DFT results

At the PBEsol on HSE06 geometries level, the O_N-Li_Ga complex in gallium mononitride (charge +1, spin 1, about C1 symmetry, nucleus: Ga with 4 N at 1.93 to 1.95 Å, 1.95 Å from the atom with the most spin, the 2nd highest in isotropic coupling's size of 3 such) shows a quadrupole coupling eQVzz/h of ⁶⁹Ga of 10.2 MHz and a net spin on the atom (in its Voronoi cell) of -0.001 electrons.

At the r2SCAN on HSE06 geometries level, the Sn_Ga-N_O complex in monoclinic gallium sesquioxide (charge +1, spin 1/2, on the Ga site with 6 O at a mean 2.00 Å and the O site with 3 Ga at a mean 1.87 Å, about Cs symmetry, nucleus: Ga with 6 O at 1.93 to 2.09 Å, 3.42 Å from the atom with the most spin) shows a quadrupole coupling eQVzz/h of ⁶⁹Ga of 9.40 MHz and a net spin on the atom (in its Voronoi cell) of -0.001 electrons.